When AlP (F-43m) with 6.25% of the Al atoms replaced by Si (1.5×10²¹ cm⁻³) (periodically doped with neutral impurities, r2SCAN cell parameters from before doping, excluding SOC) is calculated with LAK on r2SCAN geometries (remark: not checked against measurements), the Fermi-surface band velocity as a fraction of the undoped band's, corrected for folding by the dopant superlattice is 0.92, the fraction of spectral weight remaining in the unfolded band at the Fermi surface (FS) is 90 %, the Si-projected weight of the band at E_F is 10 % and the projection of the pristine host band onto the atom the dopant replaces, at the Fermi surface is 3.6 %.